Simulation summary

the reactant complex of the gas-phase protolysis Ir(MeCp)(chd) + HCl → Ir(chd)Cl + MeCpH, singlet; MeCpH: 1-methylcyclopentadiene, chd: 1,3-cyclohexadiene; PBE0-D3(BJ)//ωB97X-D3(BJ) (remark: not checked against measurements); enthalpy relative to the separated reactants at 298 K: -28.7 kJ/mol
Br⁻ formation from gaseous VBr4 by electron-induced ion-pair dissociation, leaving VBr3⁺; ωB97M-V//ωB97X-D3(BJ) (remark: not checked against measurements); thermochemical reaction threshold ΔE(0 K): 8.08 eV